First-principles data

[harmonic transition-state theory on r²SCAN+rVV10//rev-vdW-DF2] the reaction Rh(MeCp)(chd)* → Rh(MeCp)* + chd* on Rh(111) precovered with 1.3 (MeCp) per nm², 1.57 nm² cell, chd: 1,3-cyclohexadiene (remark: the same calculation in rev-vdW-DF2 missed its lab check on clean surfaces' barriers; the barrier may be too high, as the path starts above the reactants' lowest state; the energy of spin polarization is rev-vdW-DF2's; the saddle is mainly another motion than the bond's breaking; the slab's lower magnetic state isn't used; may be too fast, as any rise to the separated fragments isn't counted): decadic logarithm of the forward rate coefficient in s⁻¹ at 200 °C = -1.7, decadic logarithm of the forward rate coefficient in s⁻¹ at 300 °C = 0.7, decadic logarithm of the forward rate coefficient in s⁻¹ at 400 °C = 2.4, log10(reaction probability per collision from the gas) at 300 °C, site blocking by the layer ignored = -4.7
[r2SCAN] dimolybdenum carbide (space group #60), sulfur at an interstitial site, another low-energy configuration, substitutional S on the C sublattice with the ejected C left off-lattice, S with 6 Mo and 1 C neighbors and 0.47 Å from the closest C site of the perfect crystal: Bader charge on S = -1.11 e, V_Bader(S) = 13.9 Å3
[RPBE//rev-vdW-DF2] reaction Ir(acac)3* + O* → Ir(CH3C(O)CC(CH3)O)(acac)2* + OH* on Ir(211) precovered with 5.5 O per nm², 1.82 nm² cell, acac: acetylacetonate (remark: the layer rearranges into a higher form than its reference, and a lower one may exist; the search may have missed a lower arrangement of the layer; the clean surface's cell may differ in width): ΔΔE_TS (covered − clean, each vs. gas phase) = 2.66 eV
[PBEsol ΔSCF on r²SCAN geometries] wurtzite AlN (space group P63mc), Zr on Al's site next to Zr on Al's site, charge -2, atom: Zr with 5 N at 2.10 to 2.64 Å, part of the defect (remark: such values missed their lab check, which had only other elements; less sure, as charge may have moved towards the hole): Zr 3d binding energy minus that of zirconium substituting for aluminum in charge state +1 = -4.44 eV
[r²SCAN-D4/SMD//B3LYP-D4] aqueous cleavage of the Ga-O bond of [Ga(OH)3-OSi(OH)3]⁻ (a cluster model of a silicate of Ga) by H2O2 (keeping its O-O bond), 3 additional explicit water molecules, 1 M etchant, pathway in which the metal first binds the incoming group (remark: this method missed its lab check; includes the metal's uptake of water; the metal may hold too few waters; forms with a further bridge, which can be much lower, were left out): Gibbs free energy of the first transition state (Ga-O bond formation and H transfer) relative to the separated reactants at 25 °C = 22.9 kJ mol⁻¹
[r2SCAN] Ta2AlC (space group #194), one F atom captured by the Al monovacancy, F with 2 Al and 2 Ta neighbors: shortest F-Al interatomic distance = 2.04 angstrom, shortest F-Ta interatomic distance = 2.25 angstrom, distance from F to the nearest ideal Al lattice site (vacant) = 1.75 angstrom
[PBEsol on r²SCAN geometries] NbAl3 (space group I4/mmm), Au on Al's site, the lowest of the inequivalent sites (remark: not checked against measurements): dissolution energy of Au with elemental bulk Au and Al as reference states = 0.12 eV
[PBEsol (partly with r²SCAN force constants) + T-matrix and Boltzmann transport] baddeleyite-type hafnia, nitrogen substitutional on oxygen, 3-coordinated O site, defect charge +4, 1 unpaired electron, N off-centre in a vacancy–interstitial-like configuration, phonon scattering by free carriers omitted, defect density 1×10²⁰ cm⁻³, directional average (remark: the same calculation in r2SCAN missed its lab check on dopants that give free carriers; the defect's scattering is probably a little low; leaves out scattering by the defect's spin or reorientation; the host's anharmonic force constants fit less well than usual): lattice thermal conductivity (LTC) at T = 200 K = 13.5 W/mK, lattice thermal conductivity (LTC) at T = 400 K = 7.52 W/mK, lattice thermal conductivity (LTC) at T = 600 K = 5.43 W/mK
[LDA on r²SCAN+rVV10 geometries] a free-standing (101) film of 4 cation layers cut from polar orthorhombic (Pca21) Hf0.5Zr0.5O2, polar axis c, Hf and Zr in alternate planes, 1×2 cell, with 1 × (O²⁻ added on the positive face and O²⁻ taken off on the negative face) per 74 Å² cell (remark: not checked against measurements; it may have no barrier to the lower form; only metastable): vacuum level of the positively polarized surface relative to the negatively polarized surface = 0.03 eV
[LAK ΔSCF on r²SCAN geometries] monoclinic HfO2(010) between W(110) electrodes, W atom (bonded to 1 O at 2.31 Å and 10 W at 2.58 to 3.25 Å; bonded to the added O; 2.2 Å into the electrode from the electrode's outer plane) at interstitial O (2.5 Å into the electrode from the electrode's outer plane) in a stack (remark: atoms' shifts narrowly missed their lab check; one small model of the interface): W 4f7/2 XPS peak position in binding energy (EF = 0, calibrated to one measured peak) = 31.42 eV, shift in the tungsten 4f binding energy from its average in the interior of the electrode in the structure without the defect = 0.34 eV
[r2SCAN] amorphous oxide with a metal composition of In:Ga:Zn = 5:1:6, O atom (bonded to 1 In, 1 Ga and 2 Zn; 3.40 Å from the defect) at an O vacancy holding two H (charge +2; as one H on metal and a hydroxyl; the missing O was bonded to 4 Zn; nearest metals Zn at 1.9 Å, Zn at 1.9 Å, Zn at 2.0 Å, Zn at 2.0 Å and Ga at 3.6 Å) (remark: such values missed their lab check; a learned potential made the glass): ¹⁷O C_Q = 2.20 MHz, η (EFG) = 0.52
[rev-vdW-DF2] S substitutional at the Te site of freestanding single-layer GaTe (remark: not checked against measurements): neutral-state defect formation energy relative to α-S and solid Te = -0.53 eV
[PBEsol on HSE06 geometries] wurtzite gallium(III) nitride (space group #186), complex of a zinc substitutional on gallium and a manganese substitutional on gallium, charge +1, spin 1, about Cs symmetry, nucleus: Ga with 4 N at 1.92 to 2.02 Å, 3.19 Å from the atom with the most spin, mean of 2 alike: ⁶⁹Ga quadrupole coupling constant = 25.7 MHz, net unpaired spin inside the atomic Voronoi polyhedron = 0.012 electrons
[r2SCAN] nitrogen interstitial close to the amorphous Al2O3/amorphous InGaZnO4 interface, 1.1 Å into the amorphous InGaZnO4 from interface 1, bonded to 1 Ga + 2 O at charge +3, bonded to 1 Al + 1 Ga + 1 O + 1 Zn at charge -1 (remark: one site in one model; shallow levels aren't counted; a more oxidized form may be more stable): stable defect charge at EF − EV = 0, with EV that of a-InGaZnO4 = 3 e, stable charge q with the Fermi energy at the amorphous InGaZnO4 conduction-band edge = 0.00 e
[HSE06-D3(BJ)//r²SCAN+rVV10] amorphous ZrF4, reaction ZrBr* + F* + SiBr4(g) → ZrBr2* + SiFBr3(g) at a top Zr atom (originally bonded to 6 F), 1.39 nm² surface cell (remark: not checked against measurements; one site of one small amorphous model): reaction energy for uptake of the ligand = 0.03 eV
[r²SCAN + harmonic transition-state theory] cobalt monosilicide (space group #198), interstitial hydrogen (H_i) diffusion, tunneling neglected (remark: not checked against measurements; one hop wasn't confirmed by a DFT saddle, so a barrier may be higher): DD/DH at 100 °C = 0.92, DD/DH at 400 °C = 0.81, DD/DH at 800 °C = 0.75